First-principles data

[HSE06 + SOC] orthorhombic ordered In0.5Ga0.5N (space group Pmc2_1, #26), hole carriers: thermopower at 900 K for a doping level of 1e+18 cm⁻³ = 726 uV/K, thermopower at 900 K for a doping level of 1e+19 cm⁻³ = 528 uV/K, thermopower at 900 K for a doping level of 1e+20 cm⁻³ = 336 uV/K, thermopower at 900 K for a doping level of 1e+21 cm⁻³ = 172 uV/K
[DFT (r2SCAN)] YAP (YAlO3): mean phonon frequency ⟨ω⟩ for Y atoms = 190 cm-1, mean phonon frequency ⟨ω⟩ for Al atoms = 430 cm-1, mean phonon frequency ⟨ω⟩ for O atoms = 470 cm-1
[DFT (r2SCAN)] cubic MoSBr (space group F-43m, #216): heat capacity per unit mass at constant volume and 298 K = 0.318 kJ/(kg K)
[DFT (r2SCAN)] SrBiO2Cl (space group Cmcm): u_rms(Sr) along a at 298 K = 0.102 Å, square root of the b-axis mean-square displacement of Sr at 298 K = 0.107 Å, square root of the c-axis mean-square displacement (MSD) of Sr at 298 K = 0.099 Å, u_rms(Bi) along a at 298 K = 0.096 Å, square root of the b-axis mean-square displacement of Bi at 298 K = 0.098 Å, square root of the c-axis mean-square displacement (MSD) of Bi at 298 K = 0.080 Å
[r²SCAN + SOC] monoclinic Hg(NO3)(OH) (space group P2_1/c, #14), hole carriers (remark: The holes are so heavy that they may hop rather than move in bands, which the calculation assumes): thermopower at 300 K for a doping level of 1e+18 cm⁻³ = 764 uV/K, thermopower at 300 K for a doping level of 1e+19 cm⁻³ = 566 uV/K, thermopower at 300 K for a doping level of 1e+20 cm⁻³ = 368 uV/K, thermopower at 300 K for a doping level of 1e+21 cm⁻³ = 176 uV/K
[DFT (r2SCAN)] monoclinic Ca2MgN2 (space group P2_1/c, #14), 300 K: median mean free path of heat-carrying phonons = 57 nm, median speed of heat-carrying phonons = 4.3 km/s, κ-weighted median phonon relaxation time = 12 ps
[DFT (r2SCAN)] α-Al4SiC4: (∂Eg/∂T)_V at 300 K = -0.33 meV/K, zero-point vibrational correction to the bandgap without lattice expansion = -225 meV, explicit electron-phonon contribution to the Eg shift at 300 K (zero-point plus thermal) = -276 meV
[DFT (r2SCAN)] orthorhombic Ca2BiVO6 (space group Cmc2_1, #36): n (E ∥ a) = 1.898, n (E ∥ b) = 1.922, nc = 2.063
[r²SCAN + SOC] monoclinic Cu2CdSnTe3S (space group Cm, #8) (remark: The undoped crystal's own electrons and holes change the coefficient by 10 μV/K or more up to 10¹⁸ per cm³ at 300 K, up to 10¹⁹ at 600 K and up to 10²⁰ at 900 K, and the second set's often at heavier doping and lower temperature too. Those values, of which some even have their sign reversed, hang on the gap, and on giving electrons and holes the same relaxation time. r2SCAN usually makes a gap too narrow. HSE06 gives these bands a gap of 0.62 eV): intrinsic conductivity per unit relaxation time (σ/τ) at T = 300 K = 0.098 ×10¹⁸ per Ω m s, intrinsic conductivity per unit relaxation time (σ/τ) at T = 600 K = 0.91 ×10¹⁸ per Ω m s, intrinsic conductivity per unit relaxation time (σ/τ) at T = 900 K = 2.5 ×10¹⁸ per Ω m s
[DFT (r2SCAN)] rock-salt GeSe (space group Fm-3m): heat of formation = -0.14 eV per atom [measured: GeSe (Pnma): formation enthalpy -50.3 kJ/mol, or -0.261 eV/atom (298.15 K, fluorine combustion calorimetry)]
[DFT (r2SCAN)] monoclinic ordered CuGaTe0.5S1.5 (space group C2, #5): maximum phonon frequency = 363 cm-1, maximum ωLO(Γ) = 363 cm-1, average phonon frequency ⟨ω⟩ = 190 cm-1, Debye temperature from the mean phonon frequency = 364 K, widest gap in the phonon density of states = 28 cm-1, energy of zero-point lattice vibrations = 35.3 meV atom⁻¹
[r²SCAN+rVV10] Ga2S3 (space group Cm): average self-force constant of Ga = 190 N/m, average self-force constant of S = 156 N/m
[DFT (r2SCAN)] rhombohedral Zn3GaB6PO12 (space group R3m, #160) (remark: signs depend on the cell's orientation): EO coefficient r33 = 0.96 pm/V, EO coefficient r22 = 0.41 pm/V, EO coefficient r51 = -0.14 pm/V, EO coefficient r13 = -0.07 pm/V
[r²SCAN+rVV10] rhombohedral ordered Na0.5Li0.5PbBr3 (space group R3, #146): phonon contribution to the Helmholtz free energy (T = 50 K) = 16 meV atom⁻¹, phonon contribution to the Helmholtz free energy (T = 100 K) = 8 meV atom⁻¹, phonon contribution to the Helmholtz free energy (T = 200 K) = -25 meV atom⁻¹, phonon contribution to the Helmholtz free energy (T = 298 K) = -69 meV atom⁻¹, phonon contribution to the Helmholtz free energy (T = 600 K) = -249 meV atom⁻¹, phonon contribution to the Helmholtz free energy (T = 1000 K) = -548 meV atom⁻¹
[r²SCAN+rVV10 and r²SCAN] hexagonal BaAgAs (space group P-6m2, #187) (remark: signs depend on the cell's orientation): piezoelectric coefficient d22 = -0.5 pC/N
[r²SCAN + SOC] rhombohedral ordered CdTe0.2S0.8 (space group R3m, #160) (remark: The undoped crystal's own electrons and holes change the coefficient by 10 μV/K or more up to 10¹⁹ per cm³ at 300 K, up to 10¹⁹ at 600 K and up to 10²⁰ at 900 K, and the second set's often at heavier doping and lower temperature too. Those values, of which some even have their sign reversed, hang on the gap, and on giving electrons and holes the same relaxation time. r2SCAN can close a real gap. HSE06 gives these bands a gap of 0.31 eV): intrinsic carrier density at 300 K = 2.5e+18 per cm³, intrinsic carrier density at 600 K = 7.5e+18 per cm³, intrinsic carrier density at 900 K = 1.5e+19 per cm³